Simulation summary

We ran r2SCAN+rVV10 on Zr3Ti3MgSe2 (space group P-62m, #189) and found that its volume is 18.3 Å³ per atom.
When PtS2Cl2 (space group C2/m) (+1.6% uniaxial strain along [010]) is calculated with vdW-DF3-opt2, the volume is 20.7 Å³ per atom.
We ran PBEsol on AuIrTe2 (space group R-3m) and found that its volume is 27.1 Å³ per atom.
We ran HSE06 on PdNi2Tl (space group P4/mmm, #123) (remark: doubtful) and found that its energy of formation is -0.12 eV per atom.
We ran PET-OMat-S (machine-learned potential) on FeAuNi (space group I4mm, #107) and found that its volume is 13.6 Å³ per atom.
When MgZr2C (space group R-3m, #166) is calculated with r2SCAN, the density is 4.815 g/cm³, the mean distance to the nearest neighbour is 2.544 Å, the lattice constant a is 3.326 Å, the lattice constant c is 23.62 Å and the mean distance from the Zr site to its 3 nearest neighbours is 2.291 Å.
When Co4AlIn2Ge (space group Pmmm) (+4.5% biaxial strain in the (001) plane, other dimensions held) is calculated with GAM, the density of states within about 0.2 eV of the Fermi level is 1.013 states/eV per atom, the spin polarisation near the Fermi level is -53.92 %, the largest spin moment on one atom is 0.974 μB, the energy relative to the unstrained cell is 49.85 meV/atom and the mean in-plane stress, positive in tension is 11.45 GPa.
When BGaAlP3 (space group P3m1, #156) is calculated with MACE-MPA-0 (machine-learned potential), the lowest optical phonon at the zone centre (negative if imaginary) is 86.95 cm⁻¹.
When Ga3GeCN3 (space group Pm, #6) (at 3 GPa) is calculated with BEEF-vdW, the computed smallest direct gap is 2.008 eV.
When MnGe4 (space group Im-3m) is calculated with HSE06, the net moment is 0.77 μB per atom.
We ran BEEF-vdW on Y4AsP2Se (space group P2/m, #10) (+1.5% biaxial strain in the (001) plane, other dimensions held) and found that its density of states within about 0.2 eV of the Fermi level is 0.236 states/eV per atom, its energy relative to the unstrained cell is 6.070 meV/atom and its mean in-plane stress, positive in tension is 2.693 GPa.
When Cu2SiSe2Te (space group Imm2, #44) is calculated with optB88-vdW, the computed band gap is 0.00 eV.
We ran HSE06 on D022 VAl3 (space group I4/mmm, #139) (+1.6% uniaxial strain along [100]) (remark: without LO-TO splitting) and found that its top optical phonon is 392 cm⁻¹.
When Ti2Co2Ag (space group Immm, #71) is calculated with LDA, the net moment is 0.00 μB per atom.
We ran PBEsol on Sr2MgN6C6O6 (space group R-3, #148) and found that its lowest optical phonon at the zone centre (negative if imaginary) is 105.5 cm⁻¹, its mean electronic relative permittivity is 3.468, its long-wavelength refractive index (mean over directions) is 1.862 and its birefringence (extraordinary less ordinary index) is -0.327.
When TiSiC2 (space group R3m, #160) is calculated with SOGGA (remark: without LO-TO splitting), the top optical phonon is 758 cm⁻¹.